When Hf diffusion along the Σ11 (113)[1-10] symmetric tilt grain boundary in fcc Rh is calculated with DFT (r2SCAN) (remark: this method missed its lab check), the relative energy of substitutional Hf, referenced to the most stable Hf state there is 0.00 eV and the energy of the Hf_Rh–V_Rh pair relative to the most stable Hf state there is 0.98 eV.